DFT results

[HISS] Zr2GaC in R3m, (11-20) surface, 4.9 Å film (remark: doubtful: it includes the strain energy of another functional's geometry): surface energy = 2.23 J/m²